First-principles data

tetragonal Sc-Ru-Au compound Sc$_4$Ru$_3$Au (P4/mmm)
functional: r2SCAN
enthalpy of formation: -0.69 eV atom⁻¹

trigonal sodium thallium strontium chloride (NaTlSrCl$_6$) (P-31c)
functional: r2SCAN+rVV10
nearest-neighbour bond length d(Tl–Cl): 2.61 Å
nearest-neighbour bond length d(Na–Cl): 2.82 Å
nearest-neighbour bond length d(Sr–Cl): 2.89 Å

Sr2RhCu6Zn (C2/m)
functional: r2SCAN
imaginary dielectric function ε$_2$ (interband only) at 0.5 eV: 63
imaginary dielectric function ε$_2$ (interband only) at 0.75 eV: 44
imaginary dielectric function ε$_2$ (interband only) at 1 eV: 28
imaginary dielectric function ε$_2$ (interband only) at 1.25 eV: 28
imaginary dielectric function ε$_2$ (interband only) at 1.5 eV: 25
imaginary dielectric function ε$_2$ (interband only) at 2 eV: 17

Sr2PdCuIn4 (Amm2)
functional: r2SCAN
number of 4d electrons per palladium atom in filled states: 9.4
Pd 4d-band center vs. E$_F$ (occupied states): -3.17 eV
number of 3d electrons per copper atom in filled states: 9.7
Cu 3d-band center vs. E$_F$ (occupied states): -3.15 eV
number of 5s electrons per indium atom in filled states: 1.3
In 5s-band center vs. E$_F$ (occupied states): -5.51 eV

monoclinic C$_{10}$H$_{16}$N$_2$O$_4$ (P2$_1$/c)
functional: r2SCAN+rVV10
number of 2p electrons per carbon atom in filled states: 2.8
VBM-referenced center of mass of the occupied C 2p partial DOS: -4.47 eV
number of 1s electrons per hydrogen atom in filled states: 0.7
VBM-referenced center of mass of the occupied H 1s partial DOS: -4.92 eV
number of 2p electrons per oxygen atom in filled states: 4.7
VBM-referenced center of mass of the occupied O 2p partial DOS: -3.17 eV

tetragonal rubidium silver calcium bromide (Rb$_2$AgCaBr$_6$) (P4/mmm)
functional: r2SCAN+rVV10
enthalpy of formation: -1.58 eV atom⁻¹

trigonal lead magnesium cadmium bromide (PbMgCdBr$_6$) (P-31c)
functional: r2SCAN+rVV10
V$_{zz}$(Pb): -0.62 ×10²¹ V/m²
lead electric field gradient (EFG) asymmetry parameter: 0.00
V$_{zz}$(Mg): 0.00 ×10²¹ V/m²
V$_{zz}$(Cd): 0.65 ×10²¹ V/m²
cadmium electric field gradient (EFG) asymmetry parameter: 0.00
V$_{zz}$(Br): -19.0 ×10²¹ V/m²

Nd3Bi7 (Immm)
functional: r2SCAN+rVV10
smallest bismuth–bismuth separation d$_{min}$: 3.19 Å
nearest-neighbour bond length d(Nd–Bi): 3.26 Å

orthorhombic silver copper iodide (AgCuI$_2$) (Pmn2$_1$)
functional: r2SCAN+rVV10
m$_e$* along b: 0.18 m0
electron effective mass along c: 0.19 m0
electron mass parallel to the a-axis: 0.21 m0

Cs2AuI4 (P4/mmm)
functional: r2SCAN+rVV10
nearest-neighbour bond length d(Au–I): 2.77 Å
nearest-neighbour bond length d(Cs–I): 3.86 Å

NaTl2YBr6 (P21/c)
functional: r2SCAN+rVV10
theoretical direct band gap: 4.08 eV
theoretical band gap including spin-orbit coupling: 3.78 eV

cubic cesium copper scandium iodide (Cs$_2$CuScI$_6$) (Fm-3m)
functional: r2SCAN+rVV10
V/N: 37.9 Å^3/atom

monoclinic potassium scandium chromium selenide (K$_3$Sc$_2$CrSe$_6$) (C2/m)
functional: HSE06
theoretical direct band gap: 2.14 eV

tetragonal yttrium palladium gallium germanide (Y$_2$Pd$_4$Ga$_3$Ge) (P-4m2)
functional: r2SCAN
stiffness coefficient c$_{11}$: 145 GPa
stiffness coefficient c$_{12}$: 92.2 GPa
stiffness coefficient c$_{13}$: 111 GPa
stiffness coefficient c$_{33}$: 157 GPa
stiffness coefficient c$_{44}$: 45.5 GPa
stiffness coefficient c$_{66}$: 28.5 GPa

Ag$_{2}$PrSi$_{2}$ (I4/mmm)
functional: r2SCAN
number of 5d electrons per praseodymium atom in filled states: 2.3
Pr 5d-band center vs. E$_F$ (occupied states): -2.63 eV
number of 4d electrons per silver atom in filled states: 9.7
Ag 4d-band center vs. E$_F$ (occupied states): -5.62 eV
number of 3p electrons per silicon atom in filled states: 3.2
Si 3p-band center vs. E$_F$ (occupied states): -3.34 eV

tetragonal strontium palladium platinum arsenide (SrPd$_2$PtAs) (P4/nmm)
functional: r2SCAN
imaginary dielectric function ε$_2$ (interband only) at 3 eV: 13
imaginary dielectric function ε$_2$ (interband only) at 5 eV: 5.1

Ti5GaGe3 (P63/mcm)
functional: r2SCAN
enthalpy of formation: -0.68 eV atom⁻¹

rhombohedral silver scandium telluride (AgScTe$_2$) (R3m)
functional: r2SCAN+rVV10
mean atoms-in-molecules (AIM) charge on Ag: 0.17 e
mean atoms-in-molecules (AIM) charge on Sc: 1.69 e
mean atoms-in-molecules (AIM) charge on Te: -0.93 e

hexagonal barium platinum zirconium oxide (Ba$_3$Pt$_2$ZrO$_9$) (P6$_3$/mmc)
functional: r2SCAN
enthalpy of formation: -2.38 eV atom⁻¹

trigonal lanthanum chromium tungsten oxide (LaCrWO$_6$) (P-31c)
functional: r2SCAN+U
saturation magnetisation μ_0M_s: 0.29 T

TiRhGa (P63/mmc)
functional: r2SCAN
remark: With all its spins parallel, the crystal lies 12 meV per spin above this order in r2SCAN, which is far more than in the model. So its spins don't follow the model, and none of these values can be relied on
mean atomic spin moment of titanium including its induced spin density: 0.38 μB

cubic Nb-Fe-Ga compound NbFe$_4$Ga (F-43m)
functional: r2SCAN
V/N: 13.1 Å^3/atom

Sc4Zn2GaAl (R-3m)
functional: r2SCAN
avg. Bader vol. (Sc): 12.4 Å^3
avg. Bader vol. (Zn): 23.2 Å^3
avg. Bader vol. (Ga): 27.6 Å^3
avg. Bader vol. (Al): 26.1 Å^3

MnP4O12 (C2/c)
functional: r2SCAN+U
enthalpy of formation: -2.19 eV atom⁻¹